First-principles data

a shorted capacitor of wurtzite Zn0.67Mg0.33O (0001) between N-ended WN(0001) electrodes, 8 cation planes thick, ordered alloy with zigzag chains of the rarer cation, NiAs-type WN strained to fit the film, abrupt single-domain model, at the interface that the polarization points toward | r2SCAN+rVV10 (remark: not checked against measurements; an electrode reconstructed) | areal density of Zn(film)–N(electrode) contacts 7.3 per nm² | shortest Zn(film)–N(electrode) distance 2.11 angstrom | average length of interfacial contacts between Zn atoms of the film and N atoms of the electrode 2.11 angstrom | areal density of Mg(film)–N(electrode) contacts 7.3 per nm² | shortest Mg(film)–N(electrode) distance 2.27 angstrom | average length of interfacial contacts between Mg atoms of the film and N atoms of the electrode 2.30 angstrom